DFT results

Calculations on CsH (Pm-3m) (gap: HSE06) with the Bethe-Salpeter equation (on r²SCAN's bands, from HSE06's gap) yield an excitation energy of the lowest bright exciton (using the HSE06 band gap) of 3.28 eV.
Calculations on CaNb₂O₄ (Pbcm) (gap: HSE06) with the Bethe-Salpeter equation (on r²SCAN's bands, from HSE06's gap) yield an excitation energy of the lowest bright exciton (using the HSE06 band gap) of 2.24 eV.
Calculations on SrLuReH6 (F-43m) (gap: HSE06) with the Bethe-Salpeter equation (on r²SCAN's bands, from HSE06's gap) yield an excitation energy of the lowest bright exciton (using the HSE06 band gap) of 2.77 eV.
With the Bethe-Salpeter equation (on r²SCAN's bands, from HSE06's gap), we obtain for ScI₃ (R-3) (gap: HSE06) an excitation energy of the lowest bright exciton (using the HSE06 band gap) of 2.63 eV.
Calculations on K2PtTe2 (Immm) (gap: HSE06) with the Bethe-Salpeter equation (on r²SCAN's bands, from HSE06's gap) yield an excitation energy of the lowest bright exciton (using the HSE06 band gap) of 2.18 eV.